Simulation summary

Within r²SCAN+rVV10, ZrMoSe3Te in P3m1 is found to have a lattice constant a of 3.519 Å and a lattice constant c of 13.45 Å.
Within r2SCAN, MoPd5CuAg in Fmm2, no. 42 is found to have a density of 11.21 g/cm³, a mean distance to the nearest neighbour of 2.726 Å, a mean distance from Ag to its 12 nearest neighbours of 2.775 Å and a mean distance from Cu to its 12 nearest neighbours of 2.775 Å.
Gd substituting for La in La2Ni9Si in Cmmm (1 in 6) was studied in r2SCAN (remark: doubtful), where its substitution energy equals -0.31 eV.
B on the Si site (B(Si)) (site 1 of 6) in PtSi3P2 in P1, no. 1 (doped with 8.33% boron) was studied in r2SCAN, where its lattice constant a equals 4.794 Å, its lattice constant b equals 5.484 Å, its lattice constant c equals 8.012 Å, its mean distance from the doped site to its 4 nearest neighbours equals 2.090 Å and its change in volume per atom equals -2.842 %.
Within MACE-MPA-0 (machine-learned potential), ZrSc3Co8Al4 in Pm-3m, no. 221 is found to have a formation energy of -0.43 eV per atom.
Within HSE06, Hf3Ru4Al in Pmmm, no. 47 is found to have an elastic Debye temperature of 396.3 K.
Within PBEsol, a (11-20) slab of CaBSi in P-6m2, no. 187 (10.6 Å thick layer) is found to have a surface energy of 1.63 J/m².
A (101) slab of Nb5Ga3 in I4/mcm, no. 140 (6.8 Å thick layer) was studied in HSE06, where its work function equals 3.83 eV.
Within EAM (force field), Ag4Al5 in I4/mmm, no. 139 is found to have a shear modulus (Hill average) of 29.84 GPa, a Young's modulus (Hill average) of 81.69 GPa, an elastic constant C11 of 149.2 GPa, an elastic constant C12 of 72.28 GPa, an elastic constant C13 of 90.20 GPa and an elastic constant C33 of 131.5 GPa.
Al on the Cd site (Al(Cd)) in Mg2CdZnSe4 in P3m1, no. 156 (on 1 of 4 sublattice sites) was studied in SevenNet-0 (machine-learned potential), where its substitution energy equals -0.68 eV.
A neutral S antisite on the Hf site (S(Hf)) (site 2 of 4) in Hf4ZrS9Se in P3m1, no. 156 (45-atom supercell) was studied in r²SCAN+D3(BJ), where its mean outward shift of the defect site's first shell of neighbours equals -0.015 Å and its largest shift of a host atom equals 0.261 Å.
Within WC, Mn on the Ni site (Mn(Ni)) in Sc3Ru2Ni in P4/mmm, no. 123 (on 1 of 4 sublattice sites) (remark: doubtful: it includes the strain energy of another functional's geometry) is found to have a substitution energy of 1.35 eV.